Q: What does r2SCAN+rVV10 give for adsorbed CF2 on clean Pnma NiSi(010), with b the shortest cell edge (coverage 0.89 per nm², reacted: split into CF (on Ni and Si) and F (on Si), 1 C-F bond opened) (remark: not checked against measurements; the thin slab distorts; the surface is metastable, as it has a lower form; other products may be lower)?
A: The reactive adsorption energy from the gas (negative if exothermic) is -4.42 eV.